First-principles data

amorphous HfO2 with 6.7 OH/nm², band of the antisymmetric Hf-O stretch of O bonded to two Hf (mixed with the bend of OH bonded to two Hf; one mode per cell) at the reacting site after the step O-H* + HfCl4 → O-HfCl3* + HCl, cell area 1.2 nm² | rev-vdW-DF2 (remark: one small patch, and a learned potential made the glass; the product may have lower forms) | average bond length for the stretching mode 1.916 angstrom